Compound, Space group, Case, Functional, Remark, E_form [eV atom⁻¹], experimental value
BaTaO₃, Pm3̄m, -, rSCAN, doubtful: it includes the strain energy of another functional's geometry, -3.2, -
Ga2Te3, I41md, -, PET-OMat-S (machine-learned potential), -, -0.3, "Ga2Te3 (F-43m): formation enthalpy = -199 kJ/mol (298 K, calorimetry)"
YGe₂, I4₁/amd, -, DFT-LDA, doubtful: it includes the strain energy of another functional's geometry, -0.6, -
AgCu₃Au₃In, P6̄m2, 1/1 SL, r²SCAN+D3(BJ), doubtful: it includes the strain energy of another functional's geometry, 0.0, -